Computed values

When a single adatom of Au at a step of type A (square microfacet) on Ti(0001) is calculated with transition-state theory on PBEsol (remark: the same calculation in r2SCAN+rVV10 missed its lab check on barriers; the prefactor is assumed, and may be tenfold off), the rate per path of descending the step by exchange (25 °C) is 3.5e+07 s⁻¹, the rate per path of descending the step by exchange (100 °C) is 3e+08 s⁻¹, the rate per path of descending the step by exchange (250 °C) is 3.5e+09 s⁻¹ and the rate per path of descending the step by exchange (400 °C) is 1.4e+10 s⁻¹.

We ran transition-state theory on RPBE with PBEsol's prefactor on one Bi adatom at the triangular-microfaceted B step of the Pt(111) surface (remark: the same calculation in r2SCAN+rVV10 missed its lab check on barriers; the program warned about an electronic state; the prefactor is assumed, and may be tenfold off) and found that its rate per path of descending the step by exchange (25 °C) is 8.2 s⁻¹, its rate per path of descending the step by exchange (100 °C) is 1500 s⁻¹, its rate per path of descending the step by exchange (250 °C) is 600000 s⁻¹ and its rate per path of descending the step by exchange (400 °C) is 1.6e+07 s⁻¹.